Simulation summary

When the Mg-C pair (MgAl–CAl) in α-aluminium oxide (space group R-3c) (q = -1, S = 1/2, approximately C1 symmetry) is calculated with DD-PBE0 on HSE06 geometries, the N↑ − N↓ summed over all Al atoms is 0.04 electrons, the N↑ − N↓ summed over all C atoms is 0.72 electrons, the N↑ − N↓ summed over all Mg atoms is 0.00 electrons and the N↑ − N↓ summed over all O atoms is 0.24 electrons.
When the N-N pair (N_i–N_i) in wurtzite aluminum nitride (space group P63mc) (q = +1, S = 1/2, approximately C1 symmetry) is calculated with HSE06, the N↑ − N↓ summed over all Al atoms is 0.07 electrons and the N↑ − N↓ summed over all N atoms is 0.93 electrons.